Calculated properties

* Ca2Au3Ga (space group #8): r2SCAN electrons per atom (filled shells, Au 5d) 9.8, band centre from the Fermi level (filled shells, Au 5d) -4.72 eV, electrons per atom (filled shells, Ga 4s) 1.6, band centre from the Fermi level (filled shells, Ga 4s) -6.42 eV, electrons per atom (filled shells, Ga 4p) 2.9, band centre from the Fermi level (filled shells, Ga 4p) -2.72 eV